{"formula": "Ag2CdGeTe4", "sg": "I-4", "xc": "Boltzmann equation in r²SCAN+rVV10", "share of the lattice thermal conductivity that is tunnelling between modes at 300 K by the Boltzmann equation in r2SCAN [%]": 11.76, "ratio of the best direction's lattice thermal conductivity to the worst's at 300 K by the Boltzmann equation in r2SCAN": 1.07, "lattice thermal conductivity in its worst direction at 300 K by the Boltzmann equation in r2SCAN [W/(m K)]": 0.80, "mean width of the phonons, as a share of their frequency, at 300 K by the Boltzmann equation in r2SCAN [%]": 5.38, "mean lattice thermal conductivity in r2SCAN with dispersion forces at 300 K [W/(m K)]": 0.835}